We ran r²SCAN on V₂Cu₃Li₃O₈ (space group Pm, No. 6) and found that its electronic part of the relative permittivity at the r²SCAN level is 6.18.
We ran r²SCAN on GaCo₂Mn₄Ge (space group C2, No. 5) and found that its crystal density is 7.55 g/cm^3, its energy of cohesion is 3.77 eV per atom and its density of states at the Fermi energy is 0.42 per eV per atom.
When LiNbI2Br4 (space group P1) is calculated with HSEsol, the calculated minimum direct band gap is 1.76 eV and the crystal density is 4.43 g/cm^3.
We ran r²SCAN on MnTaSi (space group Pnma, No. 62) and found that its maximum on-site magnetic moment is 2.24 μB, its μ0M is 0.58 T, its abs((N_↑ − N_↓)/(N_↑ + N_↓)) at EF is 31 % and its ferromagnetic stabilization energy relative to the lowest competing magnetic order is 41 meV per magnetic atom.
We ran r2SCAN+rVV10 on CrPbRb₂Cl₆ (space group P1̄, No. 2) and found that its maximum on-site magnetic moment is 3.38 μB, its μ0M is 0.00 T and its ferromagnetic stabilization energy relative to the lowest competing magnetic order is -6 meV per magnetic atom.
When TaRuK₂O₆ (space group P4/mmm, No. 123) is calculated with r²SCAN, the volume is 12.2 Å³/atom.
We ran r²SCAN on Rb2BaAu4Te4 (space group Pmm2) and found that its magnetization M is 0.00 Bohr magnetons per atom.
When IrScSi (space group P2₁3, No. 198) is calculated with PBE, the crystal density is 7.97 g/cm^3, the energy above the lowest-energy combination of other phases is 306 meV/atom, the energy of cohesion is 6.18 eV per atom and the density of states at the Fermi energy is 0.30 per eV per atom.
When Han purple (space group Fmmm, No. 69) is calculated with r²SCAN, the maximum on-site magnetic moment is 0.69 μB, the μ0M is 0.00 T and the ferromagnetic stabilization energy relative to the lowest competing magnetic order is -4 meV per magnetic atom.
When SnIrHf (space group P6̄2m, No. 189) is calculated with PBE, the formation energy per atom is -0.67 eV per atom.
We ran HSE06 on GeBPO₆ (space group P1, No. 1) and found that its magnetization M is 0.00 Bohr magnetons per atom.
We ran HSE06 on TcVF₆ (space group R3̄, No. 148) and found that its volume is 14.8 Å³/atom.